Simulation summary

Compound & System & Functional & Result \\
\hline
gaseous NbH5⁻ & doublet, anion of: niobium pentahydride & ωB97X-D3(BJ) & Hirshfeld atomic charge of Nb 0.20 e; lowest Hirshfeld partial charge on any H atom -0.26 e; highest net charge on an individual hydrogen atom from Hirshfeld population analysis -0.20 e; unpaired spin population on niobium from Hirshfeld analysis 0.95; lowest Hirshfeld spin population among the hydrogen atoms -0.01; maximum Hirshfeld spin population ρ$_{s}$(H) 0.02 \\
gaseous NbCl4(NCO)⁺ & doublet, cation of: tetrachloro(isocyanato)niobium & ωB97X-D3(BJ) & Hirshfeld atomic charge of Nb 0.87 e; lowest Hirshfeld partial charge on any Cl atom -0.02 e; highest net charge on an individual chlorine atom from Hirshfeld population analysis 0.07 e; Hirshfeld charge on the isocyanato ligand 0.04 e; unpaired spin population on niobium from Hirshfeld analysis 0.01; lowest Hirshfeld spin population among the chlorine atoms 0.00 \\
gaseous NbF5(NH3) & name: amminepentafluoroniobium & ωB97X-D3(BJ) & Hirshfeld atomic charge of Nb 1.03 e; lowest Hirshfeld partial charge on any F atom -0.27 e; highest net charge on an individual fluorine atom from Hirshfeld population analysis -0.23 e; Hirshfeld charge on the NH3 ligand 0.27 e \\
gaseous NbEtF4⁺ & doublet, cation of: ethyltetrafluoroniobium & ωB97X-D3(BJ) & Hirshfeld atomic charge of Nb 1.28 e; net Hirshfeld charge on the Et ligand 0.28 e; partial charge per F atom (Hirshfeld) -0.14 e; unpaired spin population on niobium from Hirshfeld analysis 0.16; Hirshfeld-integrated spin density on the ethyl moiety 0.77; unpaired spin population on each fluorine from Hirshfeld analysis 0.01 \\